| formula | space group | system | theory | remark | result | experiment |
|---|---|---|---|---|---|---|
| TiIr3O8 | Immm | - | r2SCAN meta-GGA | - | shear modulus G 99 GPa; Young modulus 267 GPa | - |
| tetragonal KTaN2 | I-42d, #122 | - | SCAN | - | magnetic moment 0.0 μB per atom | - |
| orthorhombic BaGeO2 | Cmcm, #63 | gap: HSE06, wavelength: 589, thickness: 500 | r2SCAN meta-GGA | - | calculated Kane energy EP of the lowest direct interband transition 3.73 eV | - |
| Zr2Ir2GeTe | P-4m2 | - | GGA-PBEsol | - | crystallographic density Dx 10.68 g/cm^3; decomposition energy ΔEd (compound minus competing phases) 56 meV/atom | - |
| tetragonal Sn13O24 | P42/m, #84 | - | r2SCAN meta-GGA | - | E_f -1.8 eV per atom | - |
| hexagonal yttrium orthoaluminate | - | - | DD-r2SCANH with spin-orbit coupling | - | calculated E_gap 6.8 eV | - |
| tetragonal LaYO2Te | I4mm, #107 | temperature: 300 | Boltzmann equation in r2SCAN | - | Tr(κL)/3 (r2SCAN, T = 300 K) 5.2 W/(m K); minimum over directions of the lattice thermal conductivity κl at 300 K from r2SCAN Boltzmann transport 2.32 W/(m K); ratio of maximum to minimum directional lattice thermal conductivity at 300 K from the Boltzmann transport equation with the r2SCAN functional 2.89; r2SCAN Boltzmann-equation mean phonon linewidth relative to frequency at 300 K 1.90 %; off-diagonal share of the lattice thermal conductivity at 300 K from r2SCAN Boltzmann transport 2.44 % | - |
| orthorhombic NaBi3 | Pmmm, #47 | - | r2SCAN meta-GGA | - | minimum plasma frequency over polarization directions 4.56 eV; ωp,mid/ωp,max (principal values) 0.55; solar-weighted absorptance of a planar surface 24 %; light transmittance τv of a layer of thickness 10 nm under daylight illumination 25 %; −ε1/ε2 at 633 nm 0.81; spectral reflectance at 633 nm 73 % | - |
| tetragonal NaBa4Sc2B8O18ICl2 | P42nm, #102 | - | r2SCAN meta-GGA | - | calculated minimum direct energy gap 5.11 eV | - |
| rhombohedral Na2MgMnF6 | R3, #146 | - | r2SCAN+U | - | calculated minimum direct energy gap 4.09 eV | - |
| hexagonal Nd2Zn6Ge3 | P-62m, #189 | (11-21) surface, alt. termination | r2SCAN meta-GGA | - | surface energy γ 1.1 J/m^2 | - |
| Mn3InO6 | Ia-3 | - | HSE06 hybrid DFT | - | calculated minimum direct energy gap 2.73 eV | - |
| trigonal Li4Cu2Te3 | P-3m1, #164 | - | r2SCAN+D4 with the gap of HSE06, with independent particles | - | imaginary part of the film's refractive index at 248 nm 1.33; film refractive index at 248 nm 2.91 | - |
| orthorhombic Rh5Si3 | Pbam, #55 | (010) surface | r2SCAN meta-GGA | - | vacuum work function 4.3 eV | - |
| tetragonal MgNiO2 | I41/amd, #141 | temperature: 300, mass of: Mg, mass: 58.7 | Boltzmann equation in r2SCAN+U, with Mg's mass set to 58.7 | without scattering by spins | b-axis κL at 300 K (r2SCAN+U, phonon BTE, one element's mass altered) 39.48 W/(m K); lattice thermal conductivity along the c axis at 300 K (BTE, r2SCAN+U, one element's mass altered) 36.76 W/(m K) | - |
| W3MoRe2C6 | P-6 | (11-21) surface | r2SCAN meta-GGA | - | surface energy γ 3.7 J/m^2 | - |
| tetragonal Nb6Mo3PtIn2 | P42/mmc, #131 | (001) surface | r2SCAN meta-GGA | - | surface energy γ 2.0 J/m^2 | - |
| monoclinic Li5Zn2Ni3In5O15 | C2, #5 | - | harmonic phonons (r2SCAN, with PBEsol+U's Born charges) | - | lowest Γ-point optical phonon frequency (r2SCAN, negative if imaginary) 77 1/cm; largest vibrational wavenumber at the Brillouin-zone centre (r2SCAN, LO shift omitted) 624 1/cm; min. cell-doubling phonon freq. (r2SCAN, imaginary as negative) 42 1/cm; largest imaginary phonon frequency (r2SCAN, given as negative, 0 if none) 0 1/cm; r²SCAN maximum phonon frequency ω_max 645 1/cm; r²SCAN mean phonon frequency 309 1/cm | - |
| cubic Li3Nb4Ru3RhSi4 | P-43m, #215 | temperature: 300 | Boltzmann equation in PET-MAD, on a structure that the potential relaxed and DFT didn't | - | isotropic average of the lattice thermal conductivity κl at 300 K from MLP-based BTE calculations 12.65 W/(m K); MLIP-BTE lattice thermal conductivity κL in the best-conducting direction at 300 K 12.65 W/(m K); LTC in the most thermally resistive direction at 300 K from the phonon Boltzmann equation with MLIP force constants 12.65 W/(m K); anisotropy factor κ_lat(max)/κ_lat(min) at T = 300 K from the BTE with MLIP force constants 1.00; isotropic average of κl at 300 K in the absence of isotopic disorder (MLFF-based Boltzmann transport calculation) 12.85 W/(m K); mode-averaged relative phonon linewidth ⟨Γ/ω⟩ (MLFF + BTE, 300 K) 0.65 % | - |
| PdF2-type cobalt difluoride | - | temperature: 300 | HSE06 hybrid DFT | without scattering by spins | phonon thermal conductivity in the direction of highest conductivity at 300 K from HSE06 Boltzmann transport calculations 5.24 W/(m K); orientation-averaged phonon thermal conductivity at 300 K excluding phonon-isotope scattering (BTE with the HSE06 hybrid functional) 5.24 W/(m K); κL along a at 300 K (HSE06, BTE) 5.24 W/(m K); κL along b at 300 K (BTE, HSE06) 5.24 W/(m K); BTE-predicted c-direction phonon thermal conductivity κph at 300 K in HSE06 5.24 W/(m K) | - |
| CaFe2O4-type BaLa2O4 | - | - | PBE0 | - | optical permittivity ε_opt 3.95; min. optical phonon freq. (Γ point) 39 1/cm; frequency of the highest optical mode at the Γ point (LO–TO splitting included) 559 1/cm; average frequency of the IR-active modes 94 1/cm | - |
| 3C-aluminum nitride | - | - | r2SCAN meta-GGA | - | magnetic moment 0.0 μB per atom | - |
| orthorhombic FeCoB | Fmmm, #69 | (101) surface | r2SCAN meta-GGA | - | surface energy γ 2.6 J/m^2 | - |
| B20 cobalt monosilicide | - | - | r2SCAN meta-GGA | - | crystallographic density Dx 6.86 g/cm^3; decomposition energy ΔEd (compound minus competing phases) -104 meV/atom; cohesive energy 5.18 eV per atom; N(EF) 0.14 per eV per atom | density = 6.56 g/cm³ (300 K) |